Computed values

- otherwise bare β2(2×4)-reconstructed InAs(001) surface, reaction C2H5* → C2H5(g) (desorption of a radical) at a surface As atom, a neighbouring As bears nothing, the dimer is a top one, 2.96 nm² cell: HSE06-D3(BJ)//r2SCAN+rVV10 (remark: not checked against measurements) desorption energy 1.58 eV